Calculated properties

AlAgSe₂ [P-4m2, tetragonal]
functional: r²SCAN+D3(BJ)-ATM
calculated widest gap near the Fermi level: 1.355 eV
calculated gap between filled and empty levels: 1.355 eV
experimental value: AlAgSe2 (chalcopyrite, I-42d): band gap = 2.55 eV

K2MoO2S2 [C2/c], Te substituting for S, 1 in 8
functional: DFT (LDA)
calculated widest gap near the Fermi level: 1.646 eV
calculated gap between filled and empty levels: 1.646 eV

wolframite-type VInO₄, tellurium substituting for indium (Te_In), substituted fraction x = 1/4
functional: DFT-HSE06
remark: doubtful
calculated widest gap near the Fermi level: 2.117 eV

AlGa₂Ag₃Se₆ [I-4, tetragonal], tin substituting for gallium (SnGa) (site 2 of 3), substituted fraction x = 1/4
functional: PBEsol+D3
remark: doubtful
calculated widest gap near the Fermi level: 0.454 eV

Al₃Ga₄InSe₈ [P3m1, trigonal], germanium substituting for aluminum (GeAl) (site 1 of 3), substituted fraction x = 1/12
functional: HISS
remark: doubtful
calculated widest gap near the Fermi level: 0.395 eV
net spin moment of the cell: 0.500 μB
largest spin moment on one atom: 0.103 μB

Bi₃NaO₄Br₂ [Amm2, orthorhombic], sulfur substituting for oxygen (SO), substituted fraction x = 1/12
functional: DFT-HSE06
calculated widest gap near the Fermi level: 2.948 eV
calculated gap between filled and empty levels: 2.948 eV

Al₃GaIn₂Sb₆ [Pmm2, orthorhombic]
functional: r²SCAN+rVV10
calculated widest gap near the Fermi level: 0.904 eV
calculated gap between filled and empty levels: 0.904 eV

MgCd5Te6 [R3], V substituting for Cd (site 1 of 3), 1 in 10
functional: DFT-PBEsol
remark: doubtful
calculated widest gap near the Fermi level: 0.446 eV